Calculated properties

When BaSrCaMgCd2Sb2As2 (Cm) (1:1 superlattice) is calculated with r2SCAN, the conduction-band effective mass is 0.38 m_0. When Ba2GaNbO6 (Fm-3m) is calculated with r2SCAN (remark: doubtful), the conduction-band effective mass is 1.72 m_0. When Ca2GeSiN4 (I-4) is calculated with revTPSS, the conduction-band effective mass is 0.33 m_0. When ZnSiAsP (I212121) (1 + 1 superlattice) is calculated with r2SCAN, the conduction-band effective mass is 0.35 m_0. We ran TM on RbHTe (P21/m) and found that its conduction-band effective mass is 0.65 m_0. We ran LDA on Tl2Ag2SeS (P4mm) (1 + 1 superlattice) (remark: doubtful: the gap is so narrow that the bands may be inverted) and found that its conduction-band effective mass is 0.14 m_0. When ordered Ba0.5Sr0.5InSnH (Pc) (2:2 superlattice) is calculated with r2SCAN (remark: doubtful), the conduction-band effective mass is 0.25 m_0. When LaLuV2O8 (I-4m2) (1:1 superlattice) is calculated with r2SCAN, the conduction-band effective mass is 1.23 m_0. We ran r2SCAN on Cs3CuAgI (Pmma) (2:2 superlattice) (remark: doubtful: the gap is so narrow that the bands may be inverted) and found that its conduction-band effective mass is 0.39 m_0. When CsRbCaMgSb2 (Pmm2) (1 + 1 superlattice) is calculated with r2SCAN, the conduction-band effective mass is 0.20 m_0. When NbCoSi (F-43m) is calculated with MS2, the conduction-band effective mass is 0.23 m_0. We ran MS-PBEl on scheelite-type CaMoO4 (I41/a) and found that its conduction-band effective mass is 2.78 m_0. We ran PBEsol on ordered RuPSe0.5S0.5 (Pc) (2:2 superlattice) and found that its conduction-band effective mass is 1.25 m_0. We ran r2SCAN on ordered Sr0.5Ca0.5GeO3 (Pmma) (2:2 superlattice) and found that its conduction-band effective mass is 0.21 m_0. When B4 magnesium sulfide is calculated with r2SCAN+rVV10, the conduction-band effective mass is 0.27 m_0. When Gd2VAsO8 (I-4m2) (1:1 superlattice) is calculated with PBEsol+U, the conduction-band effective mass is 1.94 m_0. When LiLuPdGe (F-43m) is calculated with r2SCAN, the conduction-band effective mass is 0.32 m_0. When ordered Zn0.5Cd0.5CN2 (P-3m1) (3:3 superlattice) is calculated with BEEF-vdW, the conduction-band effective mass is 0.66 m_0. We ran vdW-DF on Al2SeSCl2 (Pm) and found that its conduction-band effective mass is 0.39 m_0. We ran r2SCAN on HfAuGa (F-43m) and found that its conduction-band effective mass is 0.42 m_0. When K4Sn2Ge2As2SbP (Cm) (1 + 1 superlattice) is calculated with PBEsol (remark: doubtful: the gap is so narrow that the bands may be inverted), the conduction-band effective mass is 0.16 m_0. When ordered Hf0.5Zr0.5SnS4 (P21/m) (2:2 superlattice) is calculated with r2SCAN+D3(BJ), the conduction-band effective mass is 0.43 m_0. We ran AM05 on Cs2LaScCd2S6 (C2/m) (1 + 1 superlattice) (remark: doubtful) and found that its conduction-band effective mass is 1.25 m_0. We ran r2SCAN on ZrSnO4 (Cmmm) (1:1 superlattice) and found that its conduction-band effective mass is 0.40 m_0.